First-principles data

monoclinic HfO2 (P21/c), vacancy of O next to interstitial H, charge -2, spin 1/2, on the O site with 4 Hf at a mean 2.20 Å, about C1 symmetry, nucleus: Hf with 7 O at 2.05 to 2.33 Å and 1 H at 2.49 Å, 5.67 Å from the atom with the most spin / r²SCAN on HSE06 geometries (remark: hardly checked against measurements for such a metal; the orbital term is left out, and may be large; the isotropic part lacks core polarization) / ¹⁷⁷Hf isotropic hyperfine parameter a_iso 11.5 MHz / axial part (A∥ − A_iso)/2 of the ¹⁷⁷Hf hyperfine tensor 0.19 MHz